Simulation summary

Mn2I3Cl [C2], element: Mn
functional: r2SCAN+U+V (U and V by linear response)
r2SCAN+U+V max. site moment: 4.41 μB

MnCrVSe3 [Cc], element: Cr
functional: r2SCAN+U+V (U and V by linear response)
r2SCAN+U+V max. site moment: 4.54 μB